Ba$_{2}$Ca$_{2}$P$_{2}$O (#139), (001) facet by r²SCAN+rVV10 => ionization energy 2.37 eV
AgCdInS3 (C2221), (011) surface by r²SCAN => ionization energy 6.09 eV
BaLaGaO4 (P212121), (011) surface by r²SCAN => ionization energy 5.04 eV
BaBi$_{2}$O$_{6}$ (#162), (0001) facet by r²SCAN => ionization energy 5.19 eV
Mg$_{2}$TeO$_{5}$ (#63), (110) facet by r²SCAN => ionization energy 7.09 eV
AgZnGaTe$_{3}$ (#122), (110) facet by r²SCAN => ionization energy 5.37 eV
Y$_{3}$RuO$_{7}$ (#20), (011) facet by r²SCAN => ionization energy 5.53 eV
Sr$_{2}$VN$_{3}$ (#15), (010) facet by r²SCAN => ionization energy 2.29 eV
PbCu$_{2}$O$_{2}$ (#15), (111) facet by r²SCAN => ionization energy 4.41 eV
Gd$_{3}$CuO$_{6}$ (#2), (1$\bar{1}$0) facet by r²SCAN => ionization energy 5.89 eV
Mg$_{2}$GaSbN$_{4}$ (#7), (010) facet by r²SCAN => ionization energy 5.32 eV
Li$_{2}$S$_{2}$ (lithium persulfide) (#136), (101) facet by r²SCAN => ionization energy 4.88 eV
SrSc2O4 (Cmcm), (130) surface by r²SCAN => ionization energy 4.66 eV
wolframite-type scandium orthoniobate (#13), (010) facet by r²SCAN => ionization energy 7.33 eV
Sr(OH)Cl (strontium chloride hydroxide) (#186), (10$\bar{1}$0) facet by r²SCAN+rVV10 => ionization energy 6.43 eV
CuGa3As2Te2 (P-4m2), (001) surface by r²SCAN+rVV10 => ionization energy 5.37 eV
Cu2ZnSiSe2S2 (C2), (100) surface by r²SCAN => ionization energy 4.87 eV
orthorhombic lanthanum dititanate (#36), (010) facet by r²SCAN => ionization energy 6.75 eV
MoO(PO$_{4}$) (#85), (001) facet by r²SCAN+rVV10 => ionization energy 6.35 eV
TlGaSe$_{2}$ (thallium gallium selenide) (#140), (110) facet by r²SCAN+rVV10 => ionization energy 4.68 eV
Ba$_{2}$Ca(BO$_{3}$)$_{2}$ (#12), (001) facet by r²SCAN => ionization energy 4.16 eV
SrZnF4 (C2/c), (111) surface by r²SCAN => ionization energy 7.81 eV
Bi$_{4}$Ta$_{2}$O$_{11}$ (#2), (101) facet by r²SCAN => ionization energy 5.89 eV
Pr$_{2}$SeS$_{2}$ (#164), (0001) facet by r²SCAN (remark: 4f levels left out) => ionization energy 6.36 eV